{"compound": "monoclinic ZrO2", "system": "Vac_{O}–Nb_{Zr} pair, charge -1, spin 1, on the O site with 4 Zr at a mean 2.21 Å, about C1 symmetry, nucleus: Zr with 6 O at 2.01 to 2.32 Å, 3.3 Å from the atom with the most spin", "method": "PBEsol on HSE06 geometries", "remark": "hardly checked against measurements for such a metal; the isotropic part lacks core polarization", "axial hyperfine parameter b of ⁹¹Zr (defined by A∥ = a + 2b) [MHz]": 1.17}